Crystal, System, Method, Remark, Local s spin magnetization inside the PAW sphere [electrons], p spin population ρp inside the atom's PAW sphere [electrons], on-site d spin population (PAW sphere) [electrons]
a-InGaZnO₄ at a low density of 4.75 g/cm³, "Ga atom (neighbours O at 1.81, 1.83 and 1.83 Å; nearest metal In at 3.02 Å; 2.05 Å from the defect) at an O vacancy (charge +1; the missing O was bonded to 2 In, 1 Ga and 1 Zn; nearest metals Ga at 2.1 Å, In at 2.1 Å, Zn at 2.6 Å, In at 2.6 Å and Zn at 3.5 Å)", HSE06 on r2SCAN geometries, a learned potential made the glass; this form is never the stable one in HSE06, 0.031, 0.034, 0.014